Simulation summary

Ba3Mo2O9 (barium molybdenum oxide) (R-3c), Fe interstitial (Fe_{i}) | the study of a defect (r²SCAN, against HSE06's band edges) | defect formation energy for a midgap Fermi level, minimized over the allowed atomic chemical potentials: 1.05 eV | interstitial formation energy at mid-gap (elemental reference): 1.05 eV